First-principles data

LDA gives MgAg2SiS2Se2 (space group C2) an enthalpy of formation of -0.59 eV/atom.
AK13 gives CuGe2O5 (space group P-1) a me* of 1.91 mₑ.
GGA-PBEsol predicts that Ta3W4 (space group R3m) has a V/N of 16.4 Å3/atom.
r²SCAN gives K2ZrCl4Br2 (space group I4/m) an incompressibility of 13 GPa.